Simulation summary

At the r2SCAN level, TiW2MnFe5Al3(107) surface [No. 119] (no spin) (remark: may be polar) shows a surface energy of 3.70 J/m2.